Calculations on rhodium at the zinc position (RhZn) in ordered Mg₀.₁₂₅Zn₀.₈₇₅Se in #216 (ordered-alloy cell, site 4b, Se coordination number 4, mean interatomic distance to these Se atoms 2.47 Å) with hybrid DFT (HSE06) yield a nearest-neighbour distance dNN of Rh (neighbour: Se), charge +1 of 2.41 Å, a Rh off-site displacement, q = +1 of 0.05 Å, a nearest-neighbour distance dNN of Rh (neighbour: Se), charge 0 of 2.50 Å, a Rh off-site displacement, q = 0 of 0.02 Å, a nearest-neighbour distance dNN of Rh (neighbour: Se), charge -1 of 2.52 Å and a Rh off-site displacement, q = -1 of 0.19 Å.